DFT results

B<sub>3</sub>N<sub>2</sub>As [P3m1], constrained to the B<sub>3</sub>N<sub>2</sub>P lattice
functional: MACE-MPA-0 (machine-learned potential)
wavenumber of the lowest-lying optical phonon at the Brillouin zone centre (negative if imaginary): 196.1 1/cm

Cd<sub>2</sub>MgAsClI<sub>2</sub> [Pm]
functional: r2SCAN
wavenumber of the lowest-lying optical phonon at the Brillouin zone centre (negative if imaginary): 26.18 1/cm
average ε<sub>∞</sub>: 4.618
zero-frequency electronic refractive index (directional average): 2.149

V2In [I4/mmm], -3% biaxial strain in the (001) plane
functional: r2SCAN
wavenumber of the lowest-lying optical phonon at the Brillouin zone centre (negative if imaginary): 166.8 1/cm

Zr3SiO [Cmcm]
functional: PBEsol
wavenumber of the lowest-lying optical phonon at the Brillouin zone centre (negative if imaginary): 129.3 1/cm